Q: What does r2SCAN with half a core hole give for an O atom (neighbours Ga at 1.92 Å (which has 4 O), Ga at 1.94 Å (4 O), Zn at 2.00 Å (3 O), Zn at 2.34 Å (4 O); 2.68 Å from the defect) at an O vacancy (charge 0; the missing O was bonded to 2 In and 2 Zn; nearest metals In at 1.7 Å, Zn at 1.9 Å, In at 2.1 Å, Zn at 2.1 Å and Ga at 3.4 Å) in amorphous InGaZnO4 of low density (5.24 g/cm³) (1 eV broadening, energy scale calibrated to ZnO's measured peak) (remark: not checked against measurements; a learned potential made the glass)?
A: The O K-edge XAS peak cross-section (1st of 3 peaks) is 1.37 Mb, the X-ray absorption cross-section σ at the 2nd of 3 O K-edge peaks is 0.82 Mb and the maximum cross-section of the 3rd of 3 peaks in the O K-edge absorption spectrum is 0.74 Mb.